Calculated properties

Within GGA-PBEsol, the band of the bend of OH bonded to Hf and Si (one mode per cell) at the reacting site after the step Ga-O-H* + HfCl4 → Ga-O-HfCl3* + HCl (earlier: GaMe3 binds at O-H and loses Me as CH4, then H2O replaces the grafted group's Me with OH, releasing CH4 (twice)) on α-cristobalite SiO2(101) with 4.9 single silanols per nm² (1.6 nm² cell) (remark: not checked against measurements; another conformer than in r2SCAN+rVV10; the product may have lower forms) is found to have an infrared intensity (per cell, field normal to the surface) of 160 km/mol.
Within rev-vdW-DF2, the band of the N-H stretch of hydrogen-bonded NH2 bonded to Hf and Si (one mode per cell) at the reacting site before the step N-HfCl(NH2)2* + NH3 → N-Hf(NH2)3* + HCl (earlier: HfCl4 binds at N-H and loses Cl as HCl, then NH3 replaces the grafted group's Cl with NH2, releasing HCl (twice)) on β-Si₃N₄(0001) surface terminated with 6.0 NH₂ and 6.0 NH per nm² (lateral cell size 1.5 nm²) (remark: not checked against measurements) is found to have an infrared intensity (per cell, field normal to the surface) of 14 km/mol.
Within r2SCAN+rVV10, the band of the O-H stretch of OH bonded to Ga and In (one mode per cell) at the reacting site before the step O-H* + SiH3(NiPr2) → O-SiH3* + HNiPr2 on a-InGaZnO₄ terminated by OH at an areal density of 6.9 nm⁻² (lateral cell size 1.2 nm²) (remark: not checked against measurements; one small patch, and a learned potential made the glass) is found to have an infrared intensity (per cell, field normal to the surface) of 14 km/mol.
The band of the symmetric C-H stretch of CH2 bonded to C and three Mo (one mode per cell) at the reacting site after the step ZnEt2 → ZnEt* + Et* on clean Mo(110) surface (lateral cell size 1.1 nm²) was studied in GGA-PBEsol (remark: not checked against measurements; the product may have lower forms), where its infrared intensity (per cell, field normal to the surface) equals 0.2 km/mol.
Within rev-vdW-DF2, the band of the symmetric C-H stretch of CH3 bonded to C (6 modes per cell) at the reacting site after the step Si-H* + Hf(NEt2)4 → Si-Hf(NEt2)3* + HNEt2 on H-passivated Si(100)-2×1 surface made up of H–Si–Si–H dimers (lateral cell size 1.2 nm²) (remark: not checked against measurements; the product may have lower forms) is found to have an infrared intensity (per cell, field normal to the surface) of 24 km/mol.
The band of the symmetric stretch of H bonded to Ru and Si (mixed with the antisymmetric stretch of H bonded to Ru and Si; 2 modes per cell) at the reacting site after the step SiH3(NiPr2) → SiH3* + NiPr2* on clean Ru(0001) surface (lateral cell size 1.0 nm²) was studied in rev-vdW-DF2 (remark: not checked against measurements; the product may have lower forms), where its infrared intensity (per cell, field normal to the surface) equals 9.2 km/mol.
The band of the skeletal bend at C bonded to three C and Ru (mixed with the skeletal bend at CH bonded to two C and Ru; the 3rd highest in wavenumber of 4 such; 2 modes per cell) at the reacting site after the step Ru(EtCp)2 → C14H17Ru* + H* (Ru(EtCp)2 dissociates at a C-H bond of an ethyl's CH3) on Ir(111), with a quarter layer of O in fcc hollows (2×2) (lateral cell size 1.0 nm²) was studied in rev-vdW-DF2 (remark: not checked against measurements; the product may have lower forms), where its infrared intensity (per cell, field normal to the surface) equals 1.3 km/mol.
Within GGA-PBEsol, the band of the Al-O stretch of O bonded to two Al and Hf (one mode per cell) at the reacting site after the step HfCl4 → HfCl3* + Cl* on Al₂O₃(0001) (α phase, bare surface) (lateral cell size 1.4 nm²) (remark: not checked against measurements; other bonds also changed, which the equation doesn't show; the product may have lower forms; less sure, as it couples to atoms that were held) is found to have an infrared intensity (per cell, field normal to the surface) of 50 km/mol.